Simulation summary

r2SCAN-L gives Hf2CS [R-3m] (with the lattice vectors of Hf2CSe) a N(E) within ~0.2 eV of E_F of 0.322 states/eV per atom and an avg. Fermi velocity v_F of 3.791 10⁵ m/s.